tetragonal KRbGa2Te4 [I422, No. 97] was studied in r2SCANh, where its calculated band gap equals 1.6 eV.